We ran r2SCAN on wurtzite BeSe (P6₃mc, #186) (+1.5% biaxial strain in the (11-20) plane) and found that its unit-cell edge length a is 3.678 Å, its c is 6.100 Å, its mass density is 4.134 g cm⁻³, its average nearest-neighbour interatomic distance is 2.244 Å, its shortest center-to-vertex distance in the Se coordination polyhedron is 2.244 Å and its longest Se–neighbour distance in the first coordination sphere is 2.276 Å. Measurements on unstrained BeSe (sphalerite, F-43m) find a density of 4.315 g/cm³.

When ScNbO4 (Cmc21) (+0.8% biaxial strain in the (001) plane) is calculated with PBEsol, the ΔE vs. the undeformed cell is 1.397 meV atom⁻¹ and the average in-plane stress (tensile positive) is 2.215 GPa.